Al6TaHf (P4/mmm, #123) was studied in r²SCAN, where its mean interband ε2 from 800 to 2500 nm equals 22.

Within r²SCAN, Al3Ni2CoHf3 (P-62m, #189) is found to have a mean interband ε2 from 800 to 2500 nm of 26.

Ga2Cd3HgY3 (P-62m, #189) was studied in r²SCAN, where its mean interband ε2 from 800 to 2500 nm equals 27.

Sn3PtLa2 (Pmm2, #25) was studied in r²SCAN, where its mean interband ε2 from 800 to 2500 nm equals 32.

Within r²SCAN, IrLa2Si2 (C2/m, #12) is found to have a mean interband ε2 from 800 to 2500 nm of 27.

Within r²SCAN, Al7Au3Sm (R-3c, #167) is found to have a mean interband ε2 from 800 to 2500 nm of 25.

Within r²SCAN, TiRhPtZn (I-4m2) is found to have a mean interband ε2 from 800 to 2500 nm of 19.

Within r²SCAN, HfFeCoSi2 (I-4m2) is found to have a mean interband ε2 from 800 to 2500 nm of 28.

Ti5SiSb2 (I4/mcm, #140) was studied in r²SCAN, where its mean interband ε2 from 800 to 2500 nm equals 36.

NiSiAsO (P4/nmm, #129) was studied in r²SCAN, where its mean interband ε2 from 800 to 2500 nm equals 16.

SnScY (P4/nmm, #129) was studied in r²SCAN, where its mean interband ε2 from 800 to 2500 nm equals 17.

MgHf2ZrRh4 (R-3m) was studied in r²SCAN, where its mean interband ε2 from 800 to 2500 nm equals 20.

Hf3Se (Cmcm) was studied in r²SCAN, where its mean interband ε2 from 800 to 2500 nm equals 31.

BaMg2Pb2 (P4/nmm) was studied in r²SCAN, where its mean interband ε2 from 800 to 2500 nm equals 9.1.

Within r²SCAN, Sc2CoPdC (P4/mmm) is found to have a mean interband ε2 from 800 to 2500 nm of 28.

SnAlGaTa5 (Fmmm, #69) was studied in r²SCAN, where its mean interband ε2 from 800 to 2500 nm equals 33.

CuPtSr2P2 (P-6m2, #187) was studied in r²SCAN, where its mean interband ε2 from 800 to 2500 nm equals 7.9.

BaAu4Bi (F-43m) was studied in r²SCAN, where its mean interband ε2 from 800 to 2500 nm equals 26.

C40 NbGe2 was studied in r²SCAN, where its mean interband ε2 from 800 to 2500 nm equals 24.

CuAgAu6 (P4/mmm) was studied in r²SCAN, where its mean interband ε2 from 800 to 2500 nm equals 13.

La5PSe4 (I4/mmm) was studied in r²SCAN+rVV10, where its mean interband ε2 from 800 to 2500 nm equals 3.8.

Within r²SCAN+rVV10, RhLaCa (P3m1, #156) is found to have a mean interband ε2 from 800 to 2500 nm of 34.

Within r²SCAN, Zr4AuC2P (P-6m2) is found to have a mean interband ε2 from 800 to 2500 nm of 39.

Within r²SCAN, YNi4Al8 (I4/mmm) is found to have a mean interband ε2 from 800 to 2500 nm of 37.

Within r²SCAN, GaHf6As2 (P-62m, #189) is found to have a mean interband ε2 from 800 to 2500 nm of 29.

Within r²SCAN, AuPt3La2Sb4 (P-4m2, #115) is found to have a mean interband ε2 from 800 to 2500 nm of 34.

Within r²SCAN, Al2Pt4PdY (I4/mmm, #139) is found to have a mean interband ε2 from 800 to 2500 nm of 25.

Within r²SCAN, V2MoCr2 (R-3m) is found to have a mean interband ε2 from 800 to 2500 nm of 49.

TiAl2 (I41/amd) was studied in r²SCAN, where its mean interband ε2 from 800 to 2500 nm equals 40.

NiTiSc (Pnma, #62) was studied in r²SCAN, where its mean interband ε2 from 800 to 2500 nm equals 31.

Bi4In2SrBa2 (C2/m, #12) was studied in r²SCAN+rVV10, where its mean interband ε2 from 800 to 2500 nm equals 9.2.

GaZn2Pd4Hf (P4/mmm, #123) was studied in r²SCAN, where its mean interband ε2 from 800 to 2500 nm equals 24.